Simulation summary

Task: estimate the PBEsol result for the SrZrBi2(11-20) surface (R-3m) (8.6 Å thick film) (remark: doubtful: the gap is so narrow that the bands may be crossed or inverted).
Answer: theoretical minimum vertical band gap 0.042 eV

Q: What does PET-MAD-S 1.6 (machine-learned potential) give for PtPdTe4 (C2/m) (remark: without LO-TO splitting)?
A: The highest phonon wavenumber at q = 0 (without LO–TO splitting) is 174 cm-1.

Q: What does MACE-MPA-0 (machine-learned potential) give for the Au5CuSn6(10-10) surface (P-3m1) (7.6 Å thick film)?
A: The surface energy per unit area is 0.5 J/m^2.

Task: estimate the MACE-MPA-0 (machine-learned potential) result for Mo2RuIrO8 (P2/m) (remark: doubtful: it relaxed to a cell whose proportions differ from the given one's by over 8%).
Answer: B_0 220 GPa

Q: What does PBEsol give for Li2ScInO4 (I-4m2)?
A: The a-axis lattice constant is 4.244 Å, the c-axis length is 9.300 Å, the calculated density is 4.712 g/cc, the ⟨d_NN⟩ is 2.123 Å and the shortest interatomic distance d_min is 2.115 Å.

Q: What does HSE06 give for a neutral missing sulfur atom in a sheet of SnS2 (cell size N_atoms = 36)?
A: The theoretical largest gap near E_F is 1.406 eV and the theoretical electronic gap between occupied and empty levels is 1.406 eV.

Q: What does PBE give for GaScN2 (P4/mmm)?
A: The average volume per atom is 11 Å³ per atom.

Q: What does rSCAN give for ScTaO4 (C2/m)?
A: The effective mass of electrons is 0.95 m₀.

Task: estimate the BLYP result for the FeB-type TiSi(100) surface (12.9 Å thick film).
Answer: work function 2.5 eV

Task: estimate the PET-OMat-S+D3(BJ) (machine-learned potential) result for Mo2S3Se (Cm).
Answer: average volume per atom 18 Å³ per atom

Task: estimate the PBEsol result for MgScPtSi (P6_3mc).
Answer: a-axis lattice constant 4.305 Å, c-axis length 8.615 Å, calculated density 7.024 g/cc, ⟨d_NN⟩ 2.652 Å and shortest interatomic distance d_min 2.486 Å

Q: What does PBEsol give for the IrSi2(111) surface (Fm-3m) (9.8 Å thick film)?
A: The density of states N(E) averaged over approximately E_F ± 0.2 eV is 0.599 states/eV per atom.

Q: What does HSE06@PBE give for Mg2CdHgTe4 (Cm)?
A: The theoretical minimum vertical band gap is 1.612 eV.

Task: estimate the MACE-MPA-0 (machine-learned potential) result for CsNa3 (P4/mmm).
Answer: average volume per atom 53 Å³ per atom

Q: What does PBE give for ZnSe?
A: The a-axis lattice constant is 5.733 Å, the calculated density is 5.089 g/cc, the ⟨d_NN⟩ is 2.482 Å and the shortest interatomic distance d_min is 2.482 Å.
Experiment gives ZnSe (F-43m) a = 5.669 Å (300 K) and a density of 5.27 g/cm³ (zincblende).

Task: estimate the LDA result for a mercury substitutional on aluminum in In2GaAlO6 (R3) (substituted fraction x = 1/4).
Answer: total magnetization of the cell 1 Bohr magnetons and maximum local spin moment 0.110 Bohr magnetons